DFT results

When a neutral Ga atom on Si's site in Cl-covered Si(001)-2×1 (2.36 nm² cell) is calculated with r2SCAN+rVV10, the average Ga–host bond length for Ga in the sixth atomic layer is 2.38 Å, the mean length of the Ga atom's bonds to the host (in the ninth atomic layer) is 2.38 Å and the mean length of the Ga atom's bonds to the host (in the top atomic layer, without that site's Cl) is 2.38 Å.